First-principles data

compound	symmetry	case	theory	remark	result
the reactant complex of the gas-phase reaction HfCl4 + Si(NH2)(OSiH3)3 → Hf(NH2)Cl3 + SiCl(OSiH3)3	-	singlet; second reactant: a molecular model of an amino group on oxide; surface modeled: silicon oxynitride	PW6B95-D3(BJ)//ωB97X-D3(BJ)	not checked against measurements	relative enthalpy at 298 K (vs. separated reactants) -129.2 kJ/mol
MoSi<sub>2</sub>	I4/mmm	freestanding 1.17-nm-thick (001)-oriented thin film, 9 atomic layers, Si termination top and bottom, bulk-truncated d<sub>12</sub>(Si–Mo) = 1.29 Å	PBEsol on rescaled r2SCAN geometries	this method missed its lab check on elements' work functions	work function 4.46 eV
Mo	Im-3m	[010]-oriented step edge on the (100) face, non-reconstructed (701) vicinal slab, 1 ML step height, 10.9 Å terrace width	RPBE on rescaled PBEsol geometries	rough, as it depends on the slab's thickness; such dipoles came out smaller than the few measured ones	step-edge dipole p<sub>step</sub> per unit cell along the step (positive if the work function drops) 0.002 D
amorphous Si<sub>3</sub>N<sub>4</sub> film surface with NH<sub>2</sub> and NH site densities of 4.3 and 4.3 nm⁻², respectively	-	HfCl4 adsorbed on a full inhibitor layer of benzotriazole (bound by benzotriazole + NH2* → C6H4N3* + NH3; 3.4 per nm²), cell footprint 1.16 nm², gas pressure set to 10 Pa	transition-state theory on optB88-vdW//r2SCAN+rVV10	not checked against measurements; one patch of a glass that a learned potential made; the slab has a lower form; with estimated vibrations	log10 θ<sub>mol</sub>,eq (fractional, non-reactive) at 250 °C -6.1
HfF<sub>4</sub>(100)	-	reaction Hf(PEt3)* + 4 F* → Hf vacancy + HfF4(PEt3)(g) at a top Hf atom (originally bonded to 6 F), A = 1.52 nm² per surface cell	rev-vdW-DF2//r2SCAN+rVV10	not checked against measurements	etch product desorption energy 3.50 eV
gaseous Ti(C5Me5)⁻	-	triplet, anion of: (pentamethylcyclopentadienyl)titanium	r2SCAN-D4//ωB97X-D3(BJ)	a ground state's spin is unsure	electronic spin-state splitting E<sub>quintet</sub> − E<sub>triplet</sub> -0.09 eV
adatom of H on free-standing puckered monolayer SnS	-	-	r2SCAN+rVV10	not checked against measurements	binding energy of the free neutral atom to the sheet (positive if bound) 1.04 eV
free-standing (011) slab of polar orthorhombic (Pca21) HfO<sub>2</sub> with 8 cation layers	-	P ∥ c, 5 H<sub>2</sub>O(ads) per face, 37 Å² cell	one-shot HSE06 on r2SCAN+rVV10 orbitals and geometries	not checked against measurements; includes the effect of the field from its faces' net charge	surface excess energy per unit area relative to the parent crystal and gaseous H<sub>2</sub>O at 0 K, averaged over both sides -0.407 J m⁻²; total energy referenced to the bulk monoclinic (P21/c) crystal and isolated H<sub>2</sub>O molecules at T = 0 K -46.0 meV per cation